Computed values

According to HSE06, rocksalt SrSe in Fm-3m (ε_biax = -3.6% in the (001) plane, all other strains zero) has a calculated smallest direct gap of 3.541 eV. As measured, unstrained SrSe (NaCl structure, Fm-3m) has a smallest direct gap of 4.47 eV (2 K, at X).

At the DD-r²SCANH level, In₃Al₂As₅ in R3m shows a calculated smallest direct gap of 1.141 eV.

According to DSH, InAlN2 in R-3m (+1.6% biaxial strain in the (11-20) plane, other dimensions held) has a calculated smallest direct gap of 3.143 eV. Experimentally, Al0.5In0.5N (alloy, wurtzite, P63mc) has an optical gap of 2.56 eV (film, sputtered on sapphire, degenerate n-type 10^20-10^21 cm-3, Burstein-Moss shifted).

According to PBEsol, ZnTiO₃ in P-1 (ε_biax = +2% in the (001) plane, all other strains zero) has a calculated smallest direct gap of 3.270 eV. In the lab, unstrained ZnTiO3 (R-3) shows a band gap of 3.1 eV.

According to r²SCAN+rVV10, Al₄P₂BiSb in P-4m2 has a calculated smallest direct gap of 0.648 eV.

At the PBEsol level, Hg₅ZnS₅Te in Cm (same cell size and shape as Pb₅ZnS₅Te) (remark: doubtful: the gap is so narrow that the bands may be crossed or inverted) shows a calculated smallest direct gap of 0.035 eV.

According to PBEsol+D3, CdMg₃ZnS₂Te₃ in Cm (-0.8% isotropic strain within the (001) plane) has a calculated smallest direct gap of 1.361 eV.

According to HSE06, RbIn₄I₅ in I4/m (+2.25% isotropic strain within the (001) plane) has a calculated smallest direct gap of 2.541 eV, an energy relative to the unstrained cell of 4.153 meV/atom and a mean in-plane stress, positive in tension of 0.598 GPa.